Computed values

Formula & Space group & Method & Calculated band gap [eV] & measured \\
\hline
GaS & P6̄m2, no. 187 & PBE0 & 3.02 & GaS (hexagonal, P63/mmc): band gap 2.59 eV (indirect) \\